| formula | space group | system | functional | density of states within about 0.4 eV of the Fermi level [states/eV per atom] |
|---|---|---|---|---|
| VSi2 | P3212 | bismuth substituting for vanadium (Bi_{V}), 1-in-9 replacement | AM05 | 0.430 |